Simulation summary

diamond cubic silicon (space group Fd-3m), Ga–vacancy pair (Va_{Si}–Ga_{Si}), charge -1, spin 1, about C3v symmetry, nucleus: Si with 4 Si at 2.36 to 2.37 Å, 3.97 Å from the atom with the most spin, mean of 6 alike
functional: DD-PBE0 on HSE06 geometries
net spin on the atom (in its Voronoi cell): 0.031 electrons

beta-Si3N4 (space group P63/m), P on Si's site next to a vacancy of N, charge +1, spin 1/2, on the N site with 3 Si at a mean 1.74 Å, about C1 symmetry, nucleus: Si with 3 N at 1.73 to 1.75 Å, 2.96 Å from the atom with the most spin
functional: PBEsol on HSE06 geometries
remark: this charge is never the stable one
net spin on the atom (in its Voronoi cell): 0.179 electrons

m-hafnia, O–Si complex (O_{i}–Si_{Hf}), charge -1, spin 1/2, about C1 symmetry, nucleus: Hf with 8 O at 2.06 to 2.37 Å, 2.16 Å from the atom with the most spin
functional: DD-PBE0 on HSE06 geometries
remark: this charge is never the stable one
net spin on the atom (in its Voronoi cell): -0.009 electrons

β-gallium(III) oxide (space group C2/m), P atom occupying an O lattice site, charge +2, spin 1/2, on the O site with 3 Ga at a mean 1.91 Å, about C1 symmetry, nucleus: P with 1 O at 1.64 Å and 2 Ga at 2.24 to 2.38 Å, part of the defect and with the most spin
functional: r2SCAN on HSE06 geometries
remark: this charge is never the stable one
net spin on the atom (in its Voronoi cell): 0.575 electrons

4H-silicon carbide (space group P6_3mc), F–vacancy complex (F_{i}–Va_{Si}), 4H polytype, charge -1, spin 1, on the hexagonal site of Si, about Cs symmetry, nucleus: Si with 4 C at 1.82 to 1.90 Å, 1.82 Å from the atom with the most spin, mean of 4 alike
functional: r2SCAN on HSE06 geometries
net spin on the atom (in its Voronoi cell): 0.004 electrons

bixbyite indium(III) oxide, vacant In site, charge +2, spin 3/2, on the In site with 6 O at a mean 2.19 Å, about C2 symmetry, nucleus: In with 6 O at 2.15 to 2.24 Å, 4.79 Å from the atom with the most spin
functional: HSE06
remark: a lower, rearranged state exists; the state is in doubt; the ground state is unsure
net spin on the atom (in its Voronoi cell): 0.000 electrons
net s spin on the atom (in its PAW sphere): -0.001 electrons

zinc-blende Si0.5Ge0.5, interstitial Cu atom, an ordered alloy, charge 0, spin 1/2, about Td symmetry, nucleus: Si with 4 Ge at 2.40 Å, 4.61 Å from the atom with the most spin, mean of 12 alike
functional: DD-PBE0 on HSE06 geometries
remark: probably depends on the cell's size
net spin on the atom (in its Voronoi cell): 0.012 electrons

IGZO (InGaZnO4) (space group P2/m), Mn atom occupying a Ga lattice site, Ga and Zn ordered in rows, charge +1, spin 3/2, about Cs symmetry, nucleus: In with 6 O at 2.13 to 2.26 Å, 3.62 Å from the atom with the most spin, mean of 2 alike
functional: DD-PBE0 on HSE06 geometries
net spin on the atom (in its Voronoi cell): 0.003 electrons

α-quartz SiO2 (space group P3221), C on O's site next to interstitial H, charge 0, spin 1/2, about C1 symmetry, nucleus: C with 1 H at 1.08 Å and 2 Si at 1.80 Å, part of the defect and with the most spin
functional: r2SCAN on HSE06 geometries
net spin on the atom (in its Voronoi cell): 0.783 electrons

zinc-blende indium phosphide (space group F-43m), vacant In site, charge 0, spin 1/2, about Cs symmetry, nucleus: P with 4 In at 2.54 to 2.60 Å, 2.6 Å from the atom with the most spin, mean of 2 alike
functional: DD-PBE0 on HSE06 geometries
remark: a lower, rearranged state exists; the state is in doubt
net spin on the atom (in its Voronoi cell): 0.062 electrons

ordered Hf0.5Zr0.5O2 (space group Pc), Fe atom occupying a Hf lattice site, polar orthorhombic phase, Hf and Zr in alternate (001) planes, charge +2, spin 2, about C1 symmetry, nucleus: Fe with 6 O at 1.79 to 1.94 Å, part of the defect and with the most spin
functional: PBEsol on HSE06 geometries
remark: a lower, rearranged state exists; the ground state is unsure
net spin on the atom (in its Voronoi cell): 2.240 electrons

cubic yttria, N atom occupying an O lattice site, charge +3, spin 1, about C1 symmetry, nucleus: Y with 6 O at 2.13 to 2.63 Å, 3.39 Å from the atom with the most spin
functional: DD-PBE0 on HSE06 geometries
remark: this charge is never the stable one
net spin on the atom (in its Voronoi cell): 0.005 electrons

cassiterite (tin dioxide), Fe atom occupying a Sn lattice site, charge -1, spin 5/2, about D2h symmetry, nucleus: Sn with 6 O at 2.06 to 2.07 Å, 5.86 Å from the atom with the most spin, mean of 4 alike
functional: r2SCAN on HSE06 geometries
net spin on the atom (in its Voronoi cell): 0.000 electrons

monoclinic zirconium dioxide (space group P2_1/c), Ti atom occupying a Zr lattice site, charge -2, spin 1, about C1 symmetry, nucleus: Ti with 7 O at 2.15 to 2.35 Å, part of the defect and with the most spin
functional: DD-PBE0 on HSE06 geometries
net spin on the atom (in its Voronoi cell): 1.550 electrons

alpha-Al2O3 (space group R-3c), interstitial Fe, charge 0, spin 1, about S6 symmetry, nucleus: Fe with 2 Al at 2.13 Å and 6 O at 2.13 Å, part of the defect and with the most spin
functional: HSE06
net spin on the atom (in its Voronoi cell): 1.961 electrons
net s spin on the atom (in its PAW sphere): -0.002 electrons
net p spin on the atom (in its PAW sphere): 0.005 electrons
net d spin on the atom (in its PAW sphere): 1.970 electrons

hexagonal lanthana (space group P-3m1), vacant O site, charge -1, spin 1/2, on the O site with 6 La at a mean 2.73 Å, about C3v symmetry, nucleus: La with 7 O at 2.31 to 2.76 Å, 3.86 Å from the atom with the most spin, mean of 3 alike
functional: r2SCAN on HSE06 geometries
remark: this charge is never the stable one; the defect's images may have set the spin's place
net spin on the atom (in its Voronoi cell): 0.007 electrons